formula, symmetry, system, functional, remark, net spin magnetisation per cell [Bohr magnetons], maximum local spin moment [Bohr magnetons]
NaAl11N12, P1, close pair, SOGGA, "doubtful: the moment doesn't fit the electron count, so bands are partly filled on this k-mesh", 2.335, 0.369
NiTi2O5, Cmcm, "P-for-O substitution (P_{O}) (next to 1 Ni and 3 Ti), 1 in 30", AM05, -, 11, 1.490
CaC2N2S2, C2/c, "Y-for-Ca substitution (Y_{Ca}), 12.5% Y", r2SCAN, -, 1, 0.178
ZnGa2O4, Imma, "neutral Ga vacancy (4-fold site), 28-atom cell", PBEsol, -, 3, 0.498
InGaAl4P6, P3m1, "neutral Al vacancy (V_{Al}) (site 4 of 4), 48-atom cell", r2SCAN+D4, "doubtful: the moment doesn't fit the electron count, so bands are partly filled on this k-mesh", 1.223, 0.370
Cd4Zn3S4Se3, R3m, "neutral Cd vacancy (V_{Cd}) (site 1 of 4), 42-atom cell", LDA, "doubtful: the moment doesn't fit the electron count, so bands are partly filled on this k-mesh", 0.977, 0.458
K2FeGeTe4, I-42m, "neutral K vacancy, 32-atom cell", r2SCAN+rVV10, -, 17, 3.567
KMgAgS2, P2/c, "neutral S-on-Ag antisite (S_{Ag}), 40-atom cell", r2SCAN, -, 1, 0.248